Calculated properties

DFT (r2SCAN) predicts that CuNb2Zn5 in P4/mmm has a rigidity modulus of 72 GPa and a Young's modulus of elasticity of 184 GPa.
r²SCAN+rVV10 gives Ca2NNa2 in P-3m1 a rigidity modulus of 9 GPa and a Young's modulus of elasticity of 24 GPa.
DFT (r2SCAN) predicts that B3Ir4 in Fmm2 has a rigidity modulus of 138 GPa and a Young's modulus of elasticity of 363 GPa.
DFT (r2SCAN) gives AgCu4O8Y in I-4 a rigidity modulus of 52 GPa and a Young's modulus of elasticity of 139 GPa.